{"compound": "alpha-Al2O3", "space_group": "R-3c", "system": "Ca on Al's site next to Ge on Al's site, charge +1, spin 1/2, about C1 symmetry, nucleus: O with 4 Al at 1.84 to 1.98 Å, 2.8 Å from the atom with the most spin", "method": "PBEsol on HSE06 geometries", "¹⁷O isotropic hyperfine coupling constant [MHz]": -2.09, "uniaxial hyperfine constant b of the oxygen-17 nucleus (A∥ = a + 2b) [MHz]": -5.67, "¹⁷O quadrupolar coupling constant C_Q [MHz]": 1.87, "net unpaired spin inside the atomic Voronoi polyhedron [electrons]": 0.034}
{"compound": "monoclinic HfO2", "space_group": "P21/c", "system": "N on O's site next to Ta on Hf's site, charge -1, spin 1/2, on the O site with 4 Hf at a mean 2.20 Å, about C1 symmetry, nucleus: O with 2 Hf at 2.01 to 2.14 Å and 1 Ta at 2.05 Å, 2.05 Å from the atom with the most spin", "method": "DD-PBE0 on HSE06 geometries", "¹⁷O isotropic hyperfine coupling constant [MHz]": 3.50, "uniaxial hyperfine constant b of the oxygen-17 nucleus (A∥ = a + 2b) [MHz]": -4.06, "¹⁷O quadrupolar coupling constant C_Q [MHz]": -1.70, "net unpaired spin inside the atomic Voronoi polyhedron [electrons]": 0.045}